crystal; case; theory; Pt–Br separation [angstrom]
gaseous PtBr; name: platinum monobromide; ωB97X-D3(BJ); 2.338